ωB97M-V//ωB97X-D3(BJ) predicts that the reactant adduct in the vapor-phase ligand-exchange step ZrHCl3 + BH3 → ZrH2Cl2 + BH2Cl (singlet spin state) (remark: not checked against measurements) has a 298 K enthalpy referenced to the isolated reactants of -206.4 kJ mol⁻¹.